Calculated properties

Q: What does GGA-PBE give for CuAu-ordered GaP0.5As0.5 (under uniaxial strain of +0.5% in the [001] direction)?
A: The strain-induced change in total energy is 0.127 meV per atom and the uniaxial stress (tension positive) is 0.413 GPa.

Q: What does GGA-PBE give for CuGaO8W2 (P2, #3) (+0.5% (010) biaxial strain)?
A: The strain-induced change in total energy is 0.355 meV per atom and the mean in-plane normal stress in the tension-positive convention is 1.276 GPa.

Task: estimate the MACE-MPA-0 (machine-learned potential) result for rutile germania (P42/mnm, #136) (under uniaxial strain of +1% in the [100] direction).
Answer: strain-induced change in total energy 0.570 meV per atom and uniaxial stress (tension positive) 1.855 GPa

Task: estimate the PBE+D3(BJ) result for 3R-tungsten disulfide (under uniaxial strain of +0.8% in the [11-20] direction).
Answer: strain-induced change in total energy 0.768 meV per atom and uniaxial stress (tension positive) 1.846 GPa

Q: What does MACE-MPA-0 (machine-learned potential) give for calcite-type FeBO3 (R-3c) (+0.8% uniaxial strain along [0001]) (remark: not the ground state)?
A: The strain-induced change in total energy is 0.343 meV per atom and the uniaxial stress (tension positive) is 1.462 GPa.

Task: estimate the GGA-PBEsol result for BiNbTe4 (Imma, #74) (-1% (010) biaxial strain).
Answer: strain-induced change in total energy 0.857 meV per atom and mean in-plane normal stress in the tension-positive convention -0.402 GPa

Task: estimate the GGA-PBE result for ordered AlAs0.5Sb0.5 (R3m, #160) (+1.5% (0001) biaxial strain, out-of-plane dimension fixed).
Answer: strain-induced change in total energy 4.847 meV per atom and mean in-plane normal stress in the tension-positive convention 1.917 GPa

Q: What does PET-OMAD-S (machine-learned potential) give for CdGa4O8Zn (F-43m, #216) (under uniaxial strain of +3% in the [001] direction)?
A: The strain-induced change in total energy is 3.243 meV per atom and the uniaxial stress (tension positive) is 3.193 GPa.

Task: estimate the LAK result for bct Sn (I4/mmm) (-2.4% biaxial strain in the (110) plane) (remark: doubtful).
Answer: strain-induced change in total energy 3.167 meV per atom

Q: What does MACE-MPA-0+D3(BJ) (machine-learned potential) give for Hg3S5SeZn3 (P3m1, #156) (-1% (0001) biaxial strain)?
A: The strain-induced change in total energy is 1.386 meV per atom and the mean in-plane normal stress in the tension-positive convention is -0.979 GPa.

Task: estimate the PET-OMat-S (machine-learned potential) result for a 2D sheet of HfSe8Sn2Zr (uniaxially strained by +2.4% along a shortest lattice vector).
Answer: strain-induced change in total energy 4.237 meV per atom and σ2D (uniaxial, tensile positive) 1.270 N/m

Task: estimate the GGA-PBEsol result for nickel digermanide (Cmce, #64) (+2% (001) biaxial strain, out-of-plane dimension fixed) (remark: doubtful).
Answer: strain-induced change in total energy 10.09 meV per atom